DFT results

| Compound | Space group | System | Method | Calculated HOMO-LUMO gap [eV] |
|---|---|---|---|---|
| Ga2Al4PAs5 | P3m1 | neutral Al vacancy (site 4 of 4), 36-atom cell | GGA-PBEsol | 0.000 |